{"formula": "KBaHgSeSF", "sg": "Pmmn", "case": "(001)-oriented surface", "xc": "r2SCAN+rVV10", "IP [eV]": 2.60}
{"formula": "gold scandium oxide AuScO₂", "sg": "P6₃/mmc", "case": "(10-10)-oriented surface", "xc": "r²SCAN", "IP [eV]": 5.22}
{"formula": "Sc₃Ge₆SbTe₁₂", "sg": "P-1", "case": "(10-1)-oriented surface", "xc": "r2SCAN+rVV10", "IP [eV]": 4.91}
{"formula": "CuSiO₃", "sg": "Pmma", "case": "(001)-oriented surface", "xc": "r2SCAN+U+rVV10", "IP [eV]": 7.07}
{"formula": "zinc platinum oxide ZnPtO₃", "sg": "R-3", "case": "(0001)-oriented surface", "xc": "r²SCAN", "IP [eV]": 6.24}
{"formula": "AcAsS", "sg": "C2/m", "case": "(001) surface", "xc": "r²SCAN", "IP [eV]": 4.93}
{"formula": "copper vanadium oxide CuV₂O₆", "sg": "Pbam", "case": "(010)-oriented surface", "xc": "r²SCAN", "IP [eV]": 7.28}
{"formula": "Mg₄ON₂", "sg": "R3m", "case": "(11-20)-oriented surface", "xc": "r2SCAN+rVV10", "IP [eV]": 4.24}
{"formula": "lutetium fluoride LuF₃", "sg": "P-3c1", "case": "(0001)-oriented surface", "xc": "r²SCAN", "IP [eV]": 9.25}
{"formula": "Zn₂P₂S₆", "sg": "C2/m", "case": "(001)-oriented surface", "xc": "r²SCAN", "IP [eV]": 6.35}
{"formula": "LiNbO3-type ZnSnO3", "sg": "R3c", "case": "(11-20) surface", "xc": "r²SCAN", "IP [eV]": 7.20}
{"formula": "Y₂VO₄(PO₄)", "sg": "I-4m2", "case": "(100)-oriented surface", "xc": "r²SCAN", "IP [eV]": 7.45}
{"formula": "Ga₂SeS", "sg": "P321", "case": "(0001)-oriented surface", "xc": "r2SCAN+rVV10", "IP [eV]": 6.12}
{"formula": "VP₂O₇", "sg": "P-1", "case": "(001)-oriented surface", "xc": "r²SCAN", "IP [eV]": 7.97}
{"formula": "Mg₃Sc₂GeS₄", "sg": "C2/m", "case": "(201)-oriented surface", "xc": "r²SCAN", "IP [eV]": 4.26}
{"formula": "lutetium copper oxide LuCuO₂", "sg": "P6₃/mmc", "case": "(10-10)-oriented surface", "xc": "r²SCAN", "IP [eV]": 4.88}
{"formula": "Sc₂CI₂", "sg": "P-3m1", "case": "(0001)-oriented surface", "xc": "r2SCAN+rVV10", "IP [eV]": 4.87}
{"formula": "Cd₃Sb₂O₆", "sg": "Pbam", "case": "(110)-oriented surface", "xc": "r²SCAN", "IP [eV]": 5.90}
{"formula": "NaSiSe₂", "sg": "P-1", "case": "(100)-oriented surface", "xc": "r2SCAN+rVV10", "IP [eV]": 4.13}
{"formula": "Zn₃SeS₂", "sg": "I-4m2", "case": "(116)-oriented surface", "xc": "r²SCAN", "IP [eV]": 6.17}
{"formula": "CsScAl₄CTe₂Se₄", "sg": "I-4m2", "case": "(100)-oriented surface", "xc": "r²SCAN", "IP [eV]": 5.74}
{"formula": "Na₂SnSe₂S", "sg": "C2/m", "case": "(131)-oriented surface", "xc": "r²SCAN", "IP [eV]": 5.53}
{"formula": "LaDyO₂Cl₂", "sg": "Pmma", "case": "(001)-oriented surface", "xc": "r2SCAN+rVV10", "remark": "4f levels left out", "IP [eV]": 7.59}
{"formula": "LaSn2Se2I3", "sg": "Cmcm", "case": "(010) surface", "xc": "r²SCAN", "IP [eV]": 5.53}
{"formula": "orthorhombic BaGe₂", "case": "(001)-oriented surface", "xc": "r²SCAN", "IP [eV]": 3.16}
{"formula": "niobium molybdenum technetium sulfide NbMoTcS₆", "sg": "P6₃/m", "case": "(0001)-oriented surface", "xc": "r2SCAN+rVV10", "IP [eV]": 5.96}
{"formula": "sodium bismuth sulfide NaBiS₂", "sg": "Fdd2", "case": "(010)-oriented surface", "xc": "r²SCAN", "IP [eV]": 5.27}
{"formula": "Al5P3Te3", "sg": "P63", "case": "(10-10) surface", "xc": "r²SCAN", "IP [eV]": 5.61}
{"formula": "Ca2MgSc2HfO8", "sg": "P21/c", "case": "(010) surface", "xc": "r²SCAN", "IP [eV]": 5.81}
{"formula": "silver copper scandium oxide AgCuSc₂O₄", "sg": "R-3m", "case": "(10-14)-oriented surface", "xc": "r2SCAN+rVV10", "IP [eV]": 4.71}
{"formula": "cesium copper vanadium telluride Cs₂CuVTe₄", "sg": "Fddd", "case": "(001)-oriented surface", "xc": "r2SCAN+rVV10", "IP [eV]": 3.97}
{"formula": "PaNTe", "sg": "P4/nmm", "case": "(001)-oriented surface", "xc": "r²SCAN", "IP [eV]": 5.51}